Crystal  Space group  Method  E_form [eV atom⁻¹]
VSnMgF₆  P3̄1c, No. 163  r2SCAN+U  -3.02
OsNa₆O₆  R3̄, No. 148  r2SCAN  -1.55
ZnNa₂B₂O₅  C2/c, No. 15  r2SCAN  -2.26
Y5Al2As  I4/mcm  r2SCAN  -0.62